Simulation summary

Q: What does r2SCAN+rVV10 give for a film of Ca(110) (Fm-3m) on Ca3SnO(110) (Pm-3m) (remark: this method failed a lab check: work of separation)?
A: The work per unit area to separate the interface into two free surfaces is 1.09 J/m2.

Q: What does r2SCAN+rVV10 give for F-43m GaSb(100) on I-43d Th3P4(100), fit 2?
A: The work per unit area to separate the interface into two free surfaces is 1.23 J/m2, the shortest film–substrate distance is 2.42 Å and the interfacial dipole is 0.739 eV.

Q: What does r2SCAN+rVV10 give for a film of TaTe4(110) (P4/mcc) on Cu(111) (Fm-3m), lattice match 2?
A: The work per unit area to separate the interface into two free surfaces is 1.12 J/m2, the shortest film–substrate distance is 2.48 Å and the contact potential is -0.931 eV.

Q: What does r2SCAN+rVV10 give for a film of ZrH2(101) (I4/mmm) on W(100) (Im-3m), lattice match 4?
A: The work per unit area to separate the interface into two free surfaces is 3.90 J/m2, the shortest film–substrate distance is 1.79 Å and the contact potential is -0.643 eV.

Task: estimate the r2SCAN+rVV10 result for a film of SrGeO3(11-1) (C2/c) on SrSiO3(100) (C2/c), lattice match 4.
Answer: work per unit area to separate the interface into two free surfaces 1.09 J/m2, shortest film–substrate distance 2.34 Å and interfacial dipole 0.407 eV

Task: estimate the r2SCAN+rVV10 result for a film of Sr4As2O(001) (I4/mmm) on BaZrO3(100) (Pm-3m).
Answer: work per unit area to separate the interface into two free surfaces 0.902 J/m2, shortest film–substrate distance 2.53 Å and interfacial dipole 0.648 eV

Task: estimate the r2SCAN+rVV10 result for P63/mmc Ho(0001) on P63/mmc Dy(0001).
Answer: work per unit area to separate the interface into two free surfaces 2.60 J/m2, shortest film–substrate distance 3.48 Å and contact potential -0.00950 eV

Task: estimate the r2SCAN+rVV10 result for Fm-3m PbSe(110) on Ama2 Sr2GeSe4(100).
Answer: work per unit area to separate the interface into two free surfaces 0.613 J/m2, shortest film–substrate distance 3.00 Å and interfacial dipole 0.971 eV

Task: estimate the r2SCAN+rVV10 result for R-3m RbLaS2(10-11) on F-43m GaAs(110).
Answer: work per unit area to separate the interface into two free surfaces 0.435 J/m2, shortest film–substrate distance 2.26 Å and interfacial dipole -1.79 eV

Task: estimate the r2SCAN+rVV10 result for Fm-3m CeO2(110) on F-43m AlAs(110).
Answer: work per unit area to separate the interface into two free surfaces 1.98 J/m2, shortest film–substrate distance 1.77 Å and interfacial dipole -2.07 eV

Task: estimate the r2SCAN+rVV10 result for Pd(111)/TiO2(101) (rutile type) (remark: this method failed a lab check: a work of adhesion's change between two substrates).
Answer: reversible work per unit area to separate the interface into two free surfaces 1.21 J/m2, W_ad (capped at 2γ_metal) 1.21 J/m2 and θ_c 111 deg

Q: What does r2SCAN+rVV10 give for Ag(001)/monoclinic tungsten trioxide-type WO3(010) (remark: this method failed a lab check: a work of adhesion's change between two substrates)?
A: The reversible work per unit area to separate the interface into two free surfaces is 0.710 J/m2, the W_ad (capped at 2γ_metal) is 0.706 J/m2 and the θ_c is 117 deg.